Q: What does r²SCAN+rVV10 give for B1 LaP?
A: The ρ<sub>calc</sub> is 5.09 g cm⁻³, the energy above the convex hull of competing phases is -237 meV/atom, the cohesive energy (E<sub>coh</sub>) is 5.71 eV atom⁻¹ and the DOS(E<sub>F</sub>) is 0.02 per eV per atom.
When it is measured, the density is 5.22 g/cm³ and the cohesive energy is 1050 kJ/mol, or 5.441 eV per atom (heats of formation).

Task: estimate the r²SCAN result for the (001) surface of zincospiroffite (Zn<sub>2</sub>Te<sub>3</sub>O<sub>8</sub>).
Answer: surface formation energy 0.37 J/m²

Task: estimate the r²SCAN+rVV10 result for the tantalum niobium boride TaNbB (Cmcm, orthorhombic).
Answer: volume per atom 13.6 Å^3/atom

Q: What does r²SCAN give for the (100) surface of intermetallic LiCa<sub>3</sub>Ni (P2<sub>1</sub>/m, monoclinic) (spin-paired calculation)?
A: The surface formation energy is 0.46 J/m².

Q: What does r²SCAN give for intermetallic LiMg<sub>3</sub>Ga<sub>3</sub> (C2/m, monoclinic)?
A: The transport spin polarization (negative if minority spins dominate) is 0.00 %, the lowest plasma frequency ω<sub>p</sub> along any direction is 4.12 eV, the ω<sub>p</sub> (maximum over directions) is 5.53 eV, the electron mean free path–resistivity product λρ_0 is 18.8 10⁻¹⁶ Ω m², the resistivity–mean free path product along the most favorable axis is 15.0 10⁻¹⁶ Ω m² and the worst-axis ρλ product is 24.2 10⁻¹⁶ Ω m².

Task: estimate the r²SCAN result for intermetallic La<sub>3</sub>Mn<sub>4</sub>Sn<sub>4</sub> (Immm, orthorhombic).
Answer: formation energy from the elements -0.56 eV atom⁻¹

Q: What does r²SCANh give for Mg2ZnTe3 (Cc) (remark: without LO-TO splitting)?
A: The highest Γ-point phonon frequency is 268 cm-1.

Q: What does r²SCAN+rVV10 give for Ta4Nb4Ru (I4/mmm)?
A: The formation energy from the elements is -0.17 eV atom⁻¹.

Task: estimate the r²SCAN+rVV10 result for intermetallic MgRhBi (Pnma, orthorhombic).
Answer: volume per atom 20.8 Å^3/atom

Q: What does HSE give for Nd<sub>3</sub>NSe<sub>3</sub> (Pnma, orthorhombic) (remark: 4f moments left out)?
A: The magnetic moment per atom is 0.00 μB/atom.

Q: What does r²SCAN give for Hf5CuPb3 (P63/mcm)?
A: The formation energy from the elements is -0.18 eV atom⁻¹.

Q: What does r²SCAN+rVV10, for the best-conducting or the mean polarisation give for Ba4Sn9Bi3 (R3m)?
A: The lowest plasmon energy ħω_p (highest-conductivity or averaged polarization) is 11.40 eV.